DFT results

formula & system & functional & remark & result \\
\hline
gaseous Ni(OH) & name: hydroxonickel & PBE0-D3(BJ)//ωB97X-D3(BJ) & not checked against measurements; a ground state's spin is unsure & AEA 1.09 eV; anion VDE 1.17 eV \\
CCCC adsorbate on NbSi2(10-12), Si-terminated & - & RPBE//rev-vdW-DF2 & the same calculation in rev-vdW-DF2 missed its lab check & energy of formation from CH4(g) and H2(g) 6.85 eV \\
polar o-phase (Pca21) Hf0.5Zr0.5O2(001) with TaN(110) top and bottom contacts shorted together & 8-cation-layer ordered-alloy film, NaCl-type TaN coherently strained to it, single domain, atomically abrupt interfaces, cubic fluorite as the polarization reference & PBEsol on r2SCAN+rVV10 geometries & the same calculation in HSE06 missed its lab check & φ_Bn at the interface where P points from the electrode into the film 1.44 eV; n-type SBH (polarization into the interface) 0.84 eV; hole barrier height for polarization directed away from the interface 2.58 eV; Φ_p (P pointing toward the interface) 3.19 eV \\
monoclinic HfO2 & interstitial vanadium diffusion, path: the lowest for long-range travel along one line, charge +2 & DFT-PBEsol & a rival form or path lies close; the supercell may bias an open shell's anisotropy; not checked against measurements & biaxial strain sensitivity of the activation energy for migration, (001) plane, tension positive -150 meV/%; strain derivative of the migration barrier for uniaxial stress along [100] (tensile strain positive) -105 meV/% \\
α-cristobalite SiO2(101) surface with 2.4 OSi(CH3)3 and 2.4 OH groups per nm² & C atom (in C4F6; bonded to F and 2 C, and to Si of the surface) of reacted hexafluorobutadiene (turned into C5H3F6 (with CH3 from the slab, on Si)), at a coverage of 0.61/nm² & r2SCAN+rVV10 & one of several forms of this termination; other products may be lower & internuclear distance of the carbon-fluorine bond 1.42 angstrom; shortest C–C bond 1.49 angstrom; longest C–C bond length 1.53 angstrom; interatomic distance of the C-Si bond (adsorbate to substrate) 1.97 angstrom; z − z(top heavy atom of the adsorbate-free surface) -1.0 angstrom \\
gas-phase reaction As(NEt2)3 + H2O → As(NEt2)2(OH) + HNEt2 & - & PBE0-D3(BJ) & - & size of the imaginary frequency along the reaction coordinate at the transition state 159 cm⁻¹; interatomic distance between oxygen and hydrogen in the transition state, for the bond that breaks 1.497 angstrom; interatomic distance between arsenic and nitrogen in the transition state, for the bond that breaks 2.081 angstrom; forming N-H bond length in the transition state 1.086 angstrom; forming As-O bond length in the transition state 2.349 angstrom \\
gas-phase dissociation Se(NMe2)⁺ → Se⁺ + NMe2 & - & ωB97M-V//ωB97X-D3(BJ) & not checked against measurements & 0 K dissociation energy 4.41 eV \\
alpha-PbO2-type polymorph of TiO2 with 2 gallium and 1 molybdenum co-substituted for titanium in every 8 formula units & relaxed to zero stress, lowest-energy configuration sampled & DFT-PBEsol & the same calculation in r2SCAN+rVV10 missed its lab check; these methods wrongly put other TiO2 phases below rutile; the α-PbO2-type cell's phonons weren't tested & relative energy (rutile = 0) -35.1 meV per formula unit \\
melt-quenched amorphous InGaZnO4 (quench rate 3 K/ps) & In atom (bonded to 6 O at 2.06 to 2.45 Å), quenched structure 1, no defects & r2SCAN with semicore states & such values missed their lab check, which had only other elements; a learned potential made the glass; the sign means little, as η is near 1 & C_Q (e²qQ/h) of ¹¹⁵In 192 MHz \\
wurtzite GaN & hydrogen-on-nitrogen substitution & DD-RSH-CAM & - & most positive stable charge state 2 e; lower limit of the stable charge states 0.00 e \\
gas-phase dissociative ionization e⁻ + BMe(OtBu) → B(OtBu)⁺ (as loosely held pieces) + CH3 + 2 e⁻ & - & PBE0-D3(BJ)//ωB97X-D3(BJ) & not checked against measurements & 0 K thermochemical threshold energy 10.59 eV \\
polar o-HfO2 with 6.25% of the cations replaced by Ce & (111) thin film, -2% epitaxial strain, one Hf30Ce2O64 SQS supercell, lowest unconstrained path found for ferroelectric switching of 32 f.u. & DFT-r2SCAN & not checked against measurements & polarization switching barrier 34.8 meV per formula unit \\
amorphous ternary oxide containing indium and zinc in a mole ratio of 1 to 1 & O atom (bonded to 3 In and 1 Zn; 3.29 Å from the defect) at an O vacancy (charge +2; the missing O was bonded to 1 In and 3 Zn; nearest metals Zn at 2.3 Å, Zn at 2.3 Å, Zn at 2.5 Å, In at 2.5 Å and Zn at 3.0 Å) & DFT-r2SCAN & such values missed their lab check; a learned potential made the glass & ¹⁷O quadrupolar coupling constant C_Q 2.20 MHz; electric field gradient asymmetry parameter 0.50 \\
two-atom system of uncharged Ca and Nb in free space & lowest electronic state found, relative to the separated-atom limit & scalar-relativistic ωB97M-V & not checked against measurements & two-body interaction energy at 2 Å separation 1.754 eV; two-body interaction energy at 2.2 Å separation 0.486 eV; two-body interaction energy at 2.4 Å separation -0.172 eV \\
gaseous Al(EtCp)(CH3)2 & 10 Pa in 100 Pa N2 & unimolecular rate theory on CCSD(T)//PBE0-D3(BJ) & the same calculation in ωB97M-V missed its lab check on main-group rates & log₁₀ k_uni,tot (s⁻¹), upper bound for one-step decomposition at T = 100 °C -10.8; log₁₀ k_uni,tot (s⁻¹), upper bound for one-step decomposition at T = 200 °C -5.7; log₁₀ k_uni,tot (s⁻¹), upper bound for one-step decomposition at T = 300 °C -2.3; log₁₀ k_uni,tot (s⁻¹), upper bound for one-step decomposition at T = 400 °C 0.1; temperature at which the upper bound on the total single-step unimolecular decomposition rate constant reaches 0.01 s⁻¹ 310 °C \\
a-In–Ga–Zn–O with cation ratio In:Ga:Zn = 1:1:2 & Zn atom (bonded to 3 O; to 4 O without the defect; 3.23 Å from the defect) at an O vacancy (charge 0; the missing O was bonded to 1 In, 1 Ga and 2 Zn; nearest metals Zn at 1.6 Å, In at 1.9 Å, Zn at 2.3 Å, Ga at 2.5 Å and Zn at 3.2 Å) & DFT-r2SCAN & such values missed their lab check; a learned potential made the glass; it may ionize in a larger cell; includes a lasting rearrangement of the glass & ⁶⁷Zn C_Q 51.3 MHz; electric field gradient asymmetry parameter 0.46 \\